Simulation summary

1. Pm-3m ThTe (111)/Fm-3m HfO2 (111) interface: r2SCAN+rVV10 with HSE06 band edges (remark: this method failed a lab check: a barrier's change between two metals on one substrate) n-type Schottky barrier height 0.389 eV, p-type Schottky barrier height 5.04 eV